Calculated properties

[r2SCAN+rVV10] otherwise H-passivated Si(001)-(2×1) surface, loss peak (mostly the Si-H stretch of SiH bonded to three Si) in the infrared difference spectrum (after less before, reacting groups only, field normal to the surface, 20 cm-1 line width) of the step H2O(g) → OH* + H* (at the two atoms of one dimer (bare Si and bare Ge)), 2.4 nm² cell (remark: not checked against measurements; the product may have lower forms): equivalent single-line IR intensity of the bleach (peak-height basis, per cell) = 16 km/mol
[LAK on r2SCAN geometries] amorphous In-Ga mixed oxide with a molar In-to-Ga ratio of 1:5, H atom (of a hydroxyl; nearest O at 0.996 and 1.62 Å; its O has Ga at 1.92 Å (which has 4 O), In at 2.24 Å (5 O)) at interstitial H (charge -1; as a hydroxyl; nearest metals Ga at 2.6 Å, In at 2.7 Å, Ga at 2.8 Å, Ga at 2.9 Å and Ga at 3.2 Å) (remark: such values missed their lab check, which had only other elements; a learned potential made the glass; metals trap two of the electrons, and in HSE06 such forms are almost never as stable as charge +1; includes a lasting rearrangement of the glass): C_Q(²H) = 0.198 MHz, quadrupolar asymmetry parameter ηQ = 0.11
[r²SCAN] In-Ga-Zn oxide (amorphous, 2:3:1 metal atomic ratio), O atom (bonded to 2 In, 1 Ga and 1 Zn; 3.38 Å from the defect) at interstitial H (charge +1; as a hydroxyl; nearest metals Ga at 2.6 Å, Zn at 2.6 Å, In at 2.7 Å, In at 2.7 Å and In at 2.7 Å) (remark: such values missed their lab check; a learned potential made the glass; the structure isn't a minimum in HSE06; includes a lasting rearrangement of the glass): ¹⁷O C_Q = 3.26 MHz, quadrupolar asymmetry parameter ηQ = 0.34
[ωB97X-D3(BJ)] protolytic cleavage of a ligand from HfF4 by (CH3)3CNH2 yielding Hf((CH3)3CNH)F3 and HF in the gas phase: r_Hf–N (new bond in product 1) = 2.02 Å, Mayer bond order between the newly bonded Hf and N atoms in the first product = 1.08, net atomic charge of Hf in the first product by Hirshfeld partitioning = 0.90 e, H-F bond length in the second product (bond formed by the reaction) = 0.93 Å, Mayer bond order (MBO) of the newly formed H–F bond in the second product = 0.97
[transition-state theory with Eckart tunneling on ωB97M-V//ωB97X-D3(BJ)] protonolysis reaction BCl3(g) + CH3C(O)OH(g) → BCl2OC(CH3)(O)(g) + HCl(g) (remark: this method missed its lab check on rates; overstated, as the saddle lies below the reactants): log10 of the fraction of collisions leading to reaction at 100 °C (high-pressure limit) = -3.0, log10 of the fraction of collisions leading to reaction at 200 °C (high-pressure limit) = -3.5, log10 of the fraction of collisions leading to reaction at 300 °C (high-pressure limit) = -3.8, log10 of the fraction of collisions leading to reaction at 400 °C (high-pressure limit) = -4.0
[DD-PBE0 on HSE06 geometries] 4H-SiC, substitutional Sc impurity at the Si site neighboring a substitutional Sc impurity at the Si site (ScSi–ScSi), 4H polytype, charge -1, spin 1/2, on the quasi-cubic site of Si and the quasi-cubic site of Si, about C1 symmetry, nucleus: C with 4 Si at 1.89 to 1.92 Å, 3.02 Å from the atom with the most spin: isotropic HFCC for ¹³C = 7.91 MHz, b(¹³C) (where A∥ = a + 2b) = 3.79 MHz, Voronoi atomic spin population ρ = 0.033 electrons
[r2SCAN with HSE06 band edges] ordered In0.25Al0.75P [#215], substitutional Pb impurity at the In site (PbIn), an ordered alloy (remark: a further charge may be stable; this method missed its lab check): highest thermodynamically stable charge state = 1 e, q_min (lowest stable charge state) = 0.00 e
[HSE06] bixbyite In2O3 [Ia-3], C on O's site next to interstitial H, charge 0, spin 1/2, about C1 symmetry, nucleus: In with 5 O at 2.14 to 2.22 Å and 1 C at 2.40 Å, 2.4 Å from the atom with the most spin (remark: this charge is never the stable one; the isotropic part lacks core polarization): isotropic part of the ¹¹⁵In hyperfine interaction = -32.2 MHz, anisotropic ¹¹⁵In hyperfine interaction constant b (A∥ = a + 2b) = 8.88 MHz